First-principles data

Calculations on +1% strained Si(111) with a mixed 2:1 H/SH termination with VASP (HSE06) yield an electron affinity of 4.09 eV.